frankdicksonite (barium fluoride), (110) surface plane, 10.9 Å film / HSE06 hybrid DFT / calculated band gap 7.2 eV [experiment: bulk BaF2 (Fm-3m): band gap = 10.6 eV]
ScCu2Ag3 (Imm2) / HSE06 hybrid DFT (remark: doubtful: it includes the strain energy of another functional's geometry) / energy of formation -0.1 eV per atom